[r2SCAN+rVV10] Au(001)/PbTiO3(001)/SrRuO3(001) capacitor, listed top to bottom, with SrO-ended SrRuO3 and tetragonal P4mm PbTiO3, in short circuit, thickness 17 cation planes, TiO2 ending, SrRuO3 (cubic perovskite) and Au (fcc) strained to fit the film, abrupt monodomain, downward polarization (remark: not checked against measurements; the top electrode is strained by up to 5.7%; carriers spilled into the film in r2SCAN+rVV10, so barriers and fields reflect a pinned band edge, not the interface): out-of-plane polarization in the film's middle as a share of the bulk's = 69 %
[r2SCAN+rVV10] Mo/o-HfO2/Mo stack in short circuit ((001)-oriented Pca2_1 film, (110)-oriented metal), 8 cation planes thick, bcc Mo strained to fit the film, abrupt single-domain model, polarization counted from cubic fluorite, with 1/2 O removed for each outermost cation at its top interface, polarized toward the top interface (remark: not checked against measurements): out-of-plane polarization in the film's middle as a share of the bulk's = 88 %